Computed values

With r²SCAN, we obtain for F on O's site in amorphous InGaZnO4 of low density (4.75 g/cm³) (at an O site originally bonded to Ga at 1.82 Å, In at 2.06 Å, In at 2.11 Å) (remark: a learned potential made the glass; not checked against measurements; one site in one model) a Fermi level, counted upwards from the conduction band minimum, at which the ion takes two electrons and parts into a neutral O vacancy and a distant ion (charge +1) of 0.36 eV. With HSE06 (relaxed in HSE06), we obtain for fluorine substituting for oxygen in amorphous indium gallium zinc oxide (In:Ga:Zn = 2:1:1) (at an O site originally bonded to Ga at 1.84 Å, Zn at 1.86 Å, In at 2.14 Å) (remark: a learned potential made the glass; not checked against measurements; one site in one model; includes a lasting rearrangement of the glass) a Fermi level, counted upwards from the conduction band minimum, at which the ion takes two electrons and parts into a neutral O vacancy and a distant ion (charge +1) of 0.73 eV. With HISS, we obtain for the F_O defect in a-Ga-Zn-O (Ga/Zn = 5/1) (at an O site originally bonded to Ga at 1.81 Å, Ga at 1.84 Å, Zn at 2.08 Å) (remark: a learned potential made the glass; not checked against measurements; one site in one model) a Fermi level, counted upwards from the conduction band minimum, at which the ion takes two electrons and parts into a neutral O vacancy and a distant ion (charge +1) of -0.64 eV. With DD-PBE0, we obtain for F on O's site in amorphous In-Ga-Zn oxide (In:Ga:Zn = 5:1:6) (at an O site originally bonded to Zn at 1.99 Å, In at 2.05 Å, Zn at 2.12 Å, In at 2.31 Å) (remark: a learned potential made the glass; not checked against measurements; one site in one model) a Fermi level, counted upwards from the conduction band minimum, at which the ion takes two electrons and parts into a neutral O vacancy and a distant ion (charge +1) of 0.39 eV. Calculations on the F_O defect in a-In-Ga-O (In/Ga = 2/1) (at an O site originally bonded to Ga at 1.85 Å, In at 2.17 Å, In at 2.18 Å, Ga at 2.23 Å) with r²SCAN (remark: a learned potential made the glass; not checked against measurements; one site in one model) yield a Fermi level, counted upwards from the conduction band minimum, at which the ion takes two electrons and parts into a neutral O vacancy and a distant ion (charge +1) of 0.96 eV. With r²SCAN, we obtain for fluorine substituting for oxygen in amorphous indium gallium zinc oxide (In:Ga:Zn = 1:1:2) (at an O site originally bonded to Zn at 1.97 Å, In at 2.12 Å, In at 2.17 Å, In at 2.30 Å) (remark: a learned potential made the glass; not checked against measurements; one site in one model) a Fermi level, counted upwards from the conduction band minimum, at which the ion takes two electrons and parts into a neutral O vacancy and a distant ion (charge +1) of 0.44 eV. With HISS, we obtain for chlorine substituting for oxygen in amorphous indium gallium zinc oxide (In:Ga:Zn = 1:2:1) (at an O site originally bonded to Ga at 1.95 Å, Ga at 1.98 Å, Zn at 2.03 Å, In at 2.16 Å) (remark: a learned potential made the glass; not checked against measurements; one site in one model; may include the glass's own relaxation) a Fermi level, counted upwards from the conduction band minimum, at which the ion takes two electrons and parts into a neutral O vacancy and a distant ion (charge +1) of 0.28 eV. With DD-PBE0, we obtain for F on O's site in amorphous Ga-Zn oxide (Ga:Zn = 1:5) (at an O site originally bonded to Ga at 1.84 Å, Zn at 1.96 Å, Zn at 2.06 Å, Zn at 2.15 Å) (remark: a learned potential made the glass; not checked against measurements; one site in one model) a Fermi level, counted upwards from the conduction band minimum, at which the ion takes two electrons and parts into a neutral O vacancy and a distant ion (charge +1) of -0.45 eV.